Calculated properties

At the HSE06 level, a neutral Cd vacancy defect (site 2 of 4) in monoclinic CdZnO2 (Cm) (32-atom host supercell, chemical potentials taken from the elemental phases) (remark: doubtful: it includes the strain energy of another functional's geometry) shows a defect formation energy of 5.59 eV. According to HSE06, a neutral Nb antisite on the Al site (site 3 of 5) in monoclinic Nb2MoAl9 (C2/m) (36-atom host supercell, chemical potentials taken from the elemental phases) (remark: doubtful: it includes the strain energy of another functional's geometry) has a defect formation energy of 2.03 eV. According to r2SCAN+SOC, a neutral Pt vacancy defect (site 2 of 3) in rhombohedral Pt5Cu3 (R-3m) (copper-rich, 32 atoms/cell) has a defect formation energy of 1.14 eV. According to HSE06, a neutral Ti vacancy (site 3 of 3) in Ti5Ta3C4 (R3m) (24-atom cell, from the pure elements) (remark: doubtful: it includes the strain energy of another functional's geometry) has a defect formation energy of 4.76 eV. According to MS1, neutral interstitial Ga in orthorhombic GaBP2 (Pmc21) (32-atom host supercell, chemical potentials taken from the elemental phases) (remark: doubtful: it includes the strain energy of another functional's geometry) has a defect formation energy of 3.98 eV. At the vdW-DF-cx level, a neutral Ti vacancy (site 2 of 3) in Ti4Mo3Al9 (P4/mmm) (32-atom cell, from the pure elements) (remark: doubtful: it includes the strain energy of another functional's geometry) shows a defect formation energy of 1.97 eV. According to PBEsol, a neutral Si antisite on the Zr site (13-fold site) in orthorhombic Zr3Pt4Si4 (Immm) (33-atom host supercell, chemical potentials taken from the elemental phases) has a defect formation energy of 3.68 eV. At the HSE06 level, a neutral Se antisite on the Te site (site 1 of 4) in trigonal Cd6SSeTe4 (P3m1) (36-atom host supercell, chemical potentials taken from the elemental phases) (remark: doubtful: it includes the strain energy of another functional's geometry) shows a defect formation energy of -0.38 eV. According to PBEsol, a neutral S vacancy defect (site 1 of 3) in hexagonal Gd3CuSnS7 (P63) (24-atom host supercell, chemical potentials taken from the elemental phases) has a defect formation energy of 1.42 eV. At the HSE06 level, a neutral Y-on-Au antisite (site 2 of 2) in YRhAu2 (I-4m2) (32-atom cell, from the pure elements) (remark: doubtful: it includes the strain energy of another functional's geometry) shows a defect formation energy of 0.31 eV. At the HSE06+D3(BJ) level, a neutral Se vacancy defect (site 6 of 8) in triclinic Hf2ZrTiSe8 (P1) (24-atom host supercell, chemical potentials taken from the elemental phases) (remark: doubtful: it includes the strain energy of another functional's geometry) shows a defect formation energy of 3.42 eV. According to r²SCAN, a neutral C vacancy defect in hexagonal Zr3CN2 (P-6m2) (36-atom host supercell, chemical potentials taken from the elemental phases) has a defect formation energy of 1.14 eV. At the r2SCAN+SOC level, a neutral Ru vacancy defect in tetragonal RuCuCo2Al4 (I4/mmm) (32-atom host supercell, chemical potentials taken from the elemental phases) shows a defect formation energy of 1.55 eV. At the r²SCAN level, a neutral F interstitial defect in triclinic In2NAs (P1) (24-atom host supercell, chemical potentials taken from the elemental phases) shows a defect formation energy of -2.68 eV. According to PET-OMat-S (machine-learned potential), a neutral Ba interstitial in BaLa2O4 (Cmcm) (28-atom cell, from the pure elements) has a defect formation energy of 5.41 eV. At the HSE06 level, a neutral Zr antisite on the Sb site (next to 6 Sb, 3 Ti and 4 Zr) in monoclinic ZrTiSb2 (P21) (32-atom host supercell, chemical potentials taken from the elemental phases) (remark: doubtful: it includes the strain energy of another functional's geometry) shows a defect formation energy of 1.60 eV. According to MACE-MPA-0+D3(BJ) (machine-learned potential), a neutral U vacancy defect in monoclinic cesium diuranate (Cs2U2O7) (C2/m) (33-atom host supercell, chemical potentials taken from the elemental phases) has a defect formation energy of 13.78 eV. According to PET-OMAD-S (machine-learned potential), a neutral Hf antisite on the Ta site in tetragonal Hf2TiTaN (P4/mmm) (30-atom host supercell, chemical potentials taken from the elemental phases) has a defect formation energy of -0.05 eV. At the PET-OMat-S (machine-learned potential) level, a neutral P antisite on the Sb site in trigonal In3PSb2 (P-3m1) (24-atom host supercell, chemical potentials taken from the elemental phases) shows a defect formation energy of 0.16 eV. At the r2SCAN+SOC level, a neutral Sn vacancy defect (5-fold site) in tetragonal Ba2Mg4Sn3Bi (P-4m2) (30-atom host supercell, chemical potentials taken from the elemental phases) (remark: doubtful: it includes the strain energy of another functional's geometry) shows a defect formation energy of 2.77 eV. At the PET-OMat-S (machine-learned potential) level, a neutral B vacancy defect (6-fold site) in monoclinic Rh3NiB2 (C2/m) (36-atom host supercell, chemical potentials taken from the elemental phases) shows a defect formation energy of 2.09 eV. According to HSE06, a neutral U vacancy defect in tetragonal UAsTe (P4/nmm) (24-atom host supercell, chemical potentials taken from the elemental phases) (remark: doubtful: it includes the strain energy of another functional's geometry) has a defect formation energy of 3.49 eV. At the SCAN level, a neutral Ir vacancy defect (site 1 of 2) in hexagonal VCrIr6 (P-6m2) (24-atom host supercell, chemical potentials taken from the elemental phases) (remark: doubtful: it includes the strain energy of another functional's geometry) shows a defect formation energy of 3.18 eV. At the SCAN+rVV10 level, a neutral B interstitial defect in tetragonal V2Al (I4/mmm) (aluminum-rich, 27 atoms/cell) (remark: doubtful: it includes the strain energy of another functional's geometry) shows a defect formation energy of 0.72 eV.